According to r²SCAN, a Ga atom (neighbours O at 1.82, 1.87 and 1.89 Å; nearest metal Ga at 2.97 Å; 1.66 Å from the defect) with the most spin in its sphere at an O vacancy (charge +1; the missing O was bonded to 3 Ga and 1 Zn; nearest metals Ga at 1.7 Å, Ga at 2.0 Å, Ga at 2.4 Å, Zn at 2.6 Å and Ga at 3.6 Å) in amorphous mixed oxide of indium, gallium and zinc in the atomic proportions 1:4:1 (remark: a learned potential made the glass; this form is never the stable one in HSE06) has a s-orbital spin population in the atom's PAW sphere of 0.092 electrons, a p contribution to the atom's net spin in its projector augmented-wave (PAW) sphere of 0.101 electrons and a d-projected spin population within the atomic PAW sphere of 0.011 electrons. At the r²SCAN level, an In atom (neighbours O at 2.16, 2.17, 2.19, 2.20, 2.29 and 2.33 Å; nearest metal Zn at 3.04 Å; 5.35 Å from the defect) at an O vacancy (charge +1; the missing O was bonded to 2 In and 1 Zn; nearest metals In at 1.9 Å, In at 1.9 Å, Zn at 2.9 Å, Zn at 3.4 Å and Ga at 3.6 Å) in InGaZnO<sub>4</sub> (amorphous) (remark: a learned potential made the glass; this form is never the stable one in HSE06) shows a s-orbital spin population in the atom's PAW sphere of 0.001 electrons, a p contribution to the atom's net spin in its projector augmented-wave (PAW) sphere of 0.000 electrons and a d-projected spin population within the atomic PAW sphere of 0.000 electrons. At the LAK on r²SCAN geometries level, an H atom (neighbours Zn at 1.68 Å (which has 3 O), Ga at 1.70 Å (4 O); nearest O at 2.44 and 2.52 Å; H at 1.94 Å) at an O vacancy holding two H (charge +1; as two H on metals; the missing O was bonded to 1 In, 1 Ga and 1 Zn; nearest metals Zn at 1.7 Å, Ga at 2.0 Å, In at 2.3 Å, Ga at 2.8 Å and Zn at 3.6 Å) in amorphous mixed oxide of indium, gallium and zinc in the atomic proportions 2:1:1 (remark: a learned potential made the glass; the structure isn't a minimum in HSE06; this form is never the stable one in HSE06) shows a s-orbital spin population in the atom's PAW sphere of 0.100 electrons. According to r²SCAN, an In atom (neighbours O at 2.13, 2.16, 2.24, 2.26 and 2.28 Å; H at 1.84 Å; nearest metal Ga at 3.01 Å; 1.84 Å from the defect) at an O vacancy holding one H (charge 0; as H on metal; the missing O was bonded to 3 In; nearest metals In at 2.0 Å, In at 2.1 Å, In at 2.1 Å, Ga at 3.5 Å and In at 3.8 Å) in amorphous mixed oxide of indium, gallium and zinc in the atomic proportions 3:1:1 (remark: a learned potential made the glass; it may ionize in a larger cell; this form is never the stable one in HSE06) has a s-orbital spin population in the atom's PAW sphere of 0.004 electrons, a p contribution to the atom's net spin in its projector augmented-wave (PAW) sphere of 0.006 electrons and a d-projected spin population within the atomic PAW sphere of 0.004 electrons. According to LAK on r²SCAN geometries, a Ga atom (neighbours O at 1.84, 1.89, 1.94, 2.04 and 2.04 Å; nearest metal Zn at 2.83 Å; 4.02 Å from the defect) at an O vacancy holding one H (charge 0; as H on metal; the missing O was bonded to 2 Ga and 1 Zn; nearest metals Ga at 1.6 Å, Zn at 2.1 Å, Ga at 2.3 Å, Ga at 3.1 Å and Zn at 3.1 Å) in amorphous mixed oxide of indium, gallium and zinc in the atomic proportions 1:2:1 (remark: a learned potential made the glass; this form is never the stable one in HSE06) has a s-orbital spin population in the atom's PAW sphere of 0.001 electrons, a p contribution to the atom's net spin in its projector augmented-wave (PAW) sphere of 0.002 electrons and a d-projected spin population within the atomic PAW sphere of 0.001 electrons. According to r²SCAN, a Zn atom (neighbours O at 1.91, 1.94, 1.97 and 2.02 Å; nearest metal Zn at 2.97 Å; 3.43 Å from the defect) at an O vacancy (charge +1; the missing O was bonded to 2 Ga and 1 Zn; nearest metals Ga at 1.6 Å, Zn at 1.8 Å, Ga at 2.1 Å, Zn at 3.4 Å and Zn at 3.4 Å) in a-Ga-Zn-O (cation ratio Ga:Zn = 1:5) (remark: a learned potential made the glass; this form is never the stable one in HSE06) has a s-orbital spin population in the atom's PAW sphere of -0.002 electrons, a p contribution to the atom's net spin in its projector augmented-wave (PAW) sphere of -0.003 electrons and a d-projected spin population within the atomic PAW sphere of 0.002 electrons. At the HSE06 on r²SCAN geometries level, an O atom (neighbours Ga at 1.88 Å (which has 3 O), In at 2.17 Å (5 O), In at 2.18 Å (6 O), Zn at 2.44 Å (6 O); 3.19 Å from the defect) at an O vacancy holding one H (charge 0; as H on metal; the missing O was bonded to 3 In and 1 Ga; nearest metals Ga at 1.8 Å, In at 2.4 Å, In at 2.5 Å, In at 2.6 Å and Ga at 3.4 Å) in amorphous mixed oxide of indium, gallium and zinc in the atomic proportions 2:1:2 (remark: a learned potential made the glass; it may ionize in a larger cell; this form is never the stable one in HSE06) shows a s-orbital spin population in the atom's PAW sphere of 0.006 electrons and a p contribution to the atom's net spin in its projector augmented-wave (PAW) sphere of 0.052 electrons. According to LAK on r²SCAN geometries, a Ga atom (neighbours O at 1.82, 1.83 and 1.93 Å; nearest metal Ga at 2.90 Å; 2.63 Å from the defect) with the most spin in its sphere at interstitial H (charge 0; as a hydroxyl; nearest metals Ga at 2.4 Å, Ga at 2.6 Å, Ga at 2.6 Å, Ga at 3.2 Å and Ga at 3.2 Å) in Ga<sub>2</sub>O<sub>3</sub> (amorphous) (remark: a learned potential made the glass; this form is never the stable one in HSE06) has a s-orbital spin population in the atom's PAW sphere of 0.125 electrons, a p contribution to the atom's net spin in its projector augmented-wave (PAW) sphere of 0.107 electrons and a d-projected spin population within the atomic PAW sphere of 0.008 electrons. According to LAK on r²SCAN geometries, a Zn atom (neighbours O at 1.94, 1.97, 1.99 and 2.08 Å; nearest metal Ga at 2.77 Å; 3.69 Å from the defect) at an O vacancy (charge +1; the missing O was bonded to 2 In and 1 Ga; nearest metals Ga at 1.8 Å, In at 2.2 Å, In at 2.2 Å, Ga at 3.3 Å and Ga at 3.5 Å) in amorphous In-Ga-Zn oxide (In:Ga:Zn = 1:1:2) (remark: a learned potential made the glass; it may ionize in a larger cell; this form is never the stable one in HSE06) has a s-orbital spin population in the atom's PAW sphere of 0.004 electrons, a p contribution to the atom's net spin in its projector augmented-wave (PAW) sphere of 0.001 electrons and a d-projected spin population within the atomic PAW sphere of 0.002 electrons. At the LAK on r²SCAN geometries level, an O atom (neighbours Ga at 1.82 Å (which has 3 O), Zn at 1.97 Å (5 O), In at 2.04 Å (5 O); 3.41 Å from the defect) at an O vacancy holding one H (charge 0; as H on metal; the missing O was bonded to 1 In, 2 Ga and 1 Zn; nearest metals Ga at 1.7 Å, Ga at 1.9 Å, Zn at 1.9 Å, In at 2.6 Å and Ga at 3.2 Å) in amorphous mixed oxide of indium, gallium and zinc in the atomic proportions 1:3:6 (remark: a learned potential made the glass; this form is never the stable one in HSE06) shows a s-orbital spin population in the atom's PAW sphere of 0.003 electrons and a p contribution to the atom's net spin in its projector augmented-wave (PAW) sphere of 0.060 electrons. At the LAK on r²SCAN geometries level, an H atom (neighbours Ga at 1.56 Å (which has 2 O), Ga at 1.96 Å (4 O); nearest O at 2.30 and 2.50 Å) at an O vacancy holding one H (charge 0; as H on metal; the missing O was bonded to 1 Ga and 2 Zn; nearest metals Ga at 1.6 Å, Zn at 1.7 Å, Zn at 2.3 Å, Ga at 3.2 Å and Ga at 3.4 Å) in a-Ga-Zn-O (cation ratio Ga:Zn = 1:1) (remark: a learned potential made the glass; this form is never the stable one in HSE06) shows a s-orbital spin population in the atom's PAW sphere of 0.037 electrons. At the r²SCAN level, an O atom (neighbours In at 2.12 Å (which has 5 O), In at 2.22 Å (5 O), In at 2.24 Å (6 O), In at 2.36 Å (4 O); 3.19 Å from the defect) at an O vacancy (charge +1; the missing O was bonded to 1 In and 2 Ga; nearest metals Ga at 1.8 Å, In at 1.9 Å, Ga at 2.8 Å, Ga at 3.2 Å and Ga at 3.6 Å) in amorphous mixed oxide of indium, gallium and zinc in the atomic proportions 2:3:1 (remark: a learned potential made the glass; this form is never the stable one in HSE06) shows a s-orbital spin population in the atom's PAW sphere of 0.005 electrons and a p contribution to the atom's net spin in its projector augmented-wave (PAW) sphere of 0.060 electrons.